single Mo vacancy at the bcc-Mo(110) surface, larger supercell (126 sites), unreconstructed surface | DFT (r2SCAN) (remark: this method missed its lab check on pure metals' adatoms) | E_m (∥ [001]): 1.31 eV | migration energy perpendicular to [001]: 1.31 eV
diamond (C), Zr_i migration, path: the lowest for long-range travel, charge 0 | DFT (r2SCAN) (remark: depends on the cell's size) | migration barrier: 3.33 eV
wurtzite ZnO [P63mc], C migration by the interstitial mechanism, path: the lowest for long-range travel within one plane, charge +2 | hybrid DFT (HSE06) (remark: not checked against measurements) | migration barrier: 1.26 eV
hcp Co, cobalt vacancy migration, path: a nearest-neighbour hop in the basal plane | DFT (PBEsol) | migration barrier: 1.00 eV
Al adatom on Al-terminated L12 Al3Sc(110), bulk-terminated, minimum-surface-energy termination | RPBE (remark: the same calculation in r2SCAN missed its lab check on pure metals' adatoms) | E_m (∥ [001]): 0.88 eV | Arrhenius activation energy for diffusion (formation + migration) in direction [001], stoichiometric material at 300 °C: 1.06 eV | migration energy perpendicular to [001]: 0.65 eV | Q_⊥ (E_f + E_m) for diffusion perpendicular to [001], stoichiometric crystal at 300 °C: 0.83 eV
vanadium silicide (VSi2) [P6_222, hexagonal], native vanadium interstitial | DFT (PBEsol) (remark: the same calculation in r2SCAN missed its lab check on diffusion in compounds; a lower path may exist) | migration barrier in the basal plane: 1.32 eV | Q⊥c (formation plus migration), stoichiometric crystal at 300 °C: 6.91 eV | diffusion barrier within the basal plane with the lowest metastable state along the pathway as the energy zero: 0.90 eV
Rh-Al compound RhAl [Pm-3m, cubic], native aluminum interstitial | RPBE (remark: the same calculation in r2SCAN missed its lab check on diffusion in compounds; a lower path may exist) | migration barrier: 0.26 eV | Q (formation plus migration), stoichiometric crystal at 300 °C: 7.36 eV
β-Ga2O3, Na_i migration, path: the lowest for long-range travel along one line, charge +1 | DFT (r2SCAN) (remark: not checked against measurements) | migration barrier: 0.40 eV | migration volume ΔV_m = ∂E_m/∂P: 1.2 Å^3 | slope of migration energy vs. tensile biaxial strain in the (001) plane: -8 meV/% | strain coefficient of the migration energy under uniaxial tension along [100]: -32 meV/%
diffusion of the Ni vacancy along the (011) twin boundary in MnP-type NiSi | DFT (r2SCAN) (remark: not checked against measurements) | activation energy for migration along [100]: 2.01 eV | activation energy for migration along [01-1]: 1.88 eV | lowest-direction migration energy relative to bulk: -0.24 eV | migration barrier in the easiest direction minus the bulk's, plus the segregation energy: -0.48 eV
diffusion of the Si vacancy along the coincidence interface of B20 CoSi(001) with two sheets of graphene, cell matching 4:15, misorientation 15°, strain on graphene 0.8%/-3% | r2SCAN+rVV10 (remark: the same calculation in r2SCAN missed its lab check; an idealized interface; the host has moments that may be an artifact; the defect probably lies lower away from the interface; not relaxed in its magnetic state; the interface was relaxed in a higher electronic state) | activation energy for migration along [100]: 1.11 eV | activation energy for migration along [010]: 1.25 eV | lowest-direction migration energy relative to bulk: 0.00 eV | migration barrier in the easiest direction minus the bulk's, plus the segregation energy: -0.26 eV
alpha-Al2O3 [R-3c, rhombohedral], vacancy-mediated gallium diffusion on the aluminum sublattice, path: the lowest for long-range travel, charge -3 | hybrid DFT (HSE06) (remark: not checked against measurements) | migration barrier: 2.34 eV
tungsten silicide (WSi2) [I4/mmm, tetragonal], vacancy-assisted nickel migration, W-site substitutional–vacancy pair, vacancy also on the W site | DFT (r2SCAN) (remark: not checked against measurements; an upper bound; activation energies built on it missed their lab check) | E_m in the (001) plane: 6.87 eV | upper bound on the 3D migration barrier: 7.24 eV | maximum saddle-point energy of the dopant-moving jumps, with the lowest dopant–vacancy pair as zero: 2.87 eV